Calculated properties

HgMg3O4 in P-4m2, No. 115 by MACE-MPA-0 (machine-learned potential) => lowest zone-center optical phonon frequency (negative if imaginary) 37.73 cm⁻¹
In2AlGaP2Sb2 in Cm, -2.4% biaxial strain in the (010) plane by HSE06 => lowest zone-center optical phonon frequency (negative if imaginary) 43.70 cm⁻¹
ZrTaC in R3m, No. 160 by PBEsol => lowest zone-center optical phonon frequency (negative if imaginary) 160.2 cm⁻¹
CsK3H4 in I4/mmm, No. 139, 3 GPa by PBEsol => lowest zone-center optical phonon frequency (negative if imaginary) 37.80 cm⁻¹, ε∞ (isotropic average) 3.184, directionally averaged long-wavelength refractive index 1.784, signed birefringence (nε − nω) -0.008